crystal; space group; case; theory; remark; result
Co2CuAl intermetallic; P3m1, trigonal; -; PBEsol; -; "density of states within about 0.2 eV of the Fermi level 0.864 states/eV per atom; mean Fermi velocity 2.694 10⁵ m/s; spin polarisation near the Fermi level -56.66 %; largest spin moment on one atom 1.671 μB"
Sn5GeSi4; R3m, rhombohedral; -; PBEsol; -; volume 27.1 Å³ per atom
La2NiSi3 (lanthanum nickel silicide); P-6m2, hexagonal; -; PBEsol; -; density of states within about 0.2 eV of the Fermi level 0.802 states/eV per atom
Mn5FeSn2; Amm2; -; PBEsol; -; volume 13.2 Å³ per atom
AlB2N3; C2/m; -; r²SCAN+rVV10; -; mean electron mass 0.47 electron masses
WMoCo2Al4 intermetallic; Pmm2, orthorhombic; -; vdW-DF-cx; not the ground state; "density of states within about 0.2 eV of the Fermi level 0.829 states/eV per atom; spin polarisation near the Fermi level 4.79 %; largest spin moment on one atom 0.572 μB"
TiZrPbSrO6; Pmm2, orthorhombic; -; PBE; -; calculated band gap 2.39 eV
luzonite Ga3AlAs4; P-43m; at 2 GPa; r2SCAN; without LO-TO splitting; top optical phonon 372 cm⁻¹